Calculated properties

1. H adatom on Ir(111) precovered with 1.9 hexafluoroacetylacetonate per nm², 1.61 nm² cell, hfac: hexafluoroacetylacetonate: RPBE//rev-vdW-DF2 (remark: the same calculation in rev-vdW-DF2 missed its lab check on clean surfaces; the clean surface's cell may differ in width) change in adsorption energy relative to the clean surface (positive = weaker binding) 0.07 eV